First-principles data

We ran r2SCAN + spin-orbit coupling on electron transport in zinc germanium nitride in P2₁/c and found that its maximum PF/τ at 300 K is 1.8 ×10¹⁰ W/(m K² s), its maximum PF/τ at 600 K is 5.0 ×10¹⁰ W/(m K² s) and its maximum PF/τ at 900 K is 9.0 ×10¹⁰ W/(m K² s). We ran r2SCAN + spin-orbit coupling on holes in the valence band of 4H-silicon carbide and found that its maximum PF/τ at 300 K is 14 ×10¹⁰ W/(m K² s), its maximum PF/τ at 600 K is 38 ×10¹⁰ W/(m K² s) and its maximum PF/τ at 900 K is 64 ×10¹⁰ W/(m K² s). When electron transport in SrBiF₅ in C2/c is calculated with r2SCAN + spin-orbit coupling, the maximum PF/τ at 300 K is 8.5 ×10¹⁰ W/(m K² s), the maximum PF/τ at 600 K is 15 ×10¹⁰ W/(m K² s) and the maximum PF/τ at 900 K is 20 ×10¹⁰ W/(m K² s). When electron transport in Ge₃As₂P in C2/m is calculated with r2SCAN + spin-orbit coupling (remark: The undoped crystal's own electrons and holes change the coefficient by 10 μV/K or more up to 10¹⁸ per cm³ at 600 K and up to 10¹⁹ at 900 K, and the second set's often at heavier doping and lower temperature too. Those values hang on the gap, and on giving electrons and holes the same relaxation time. r2SCAN usually makes a gap too narrow. HSE06 gives these bands a gap of 0.98 eV), the maximum PF/τ at 300 K is 17 ×10¹⁰ W/(m K² s), the maximum PF/τ at 600 K is 50 ×10¹⁰ W/(m K² s) and the maximum PF/τ at 900 K is 93 ×10¹⁰ W/(m K² s).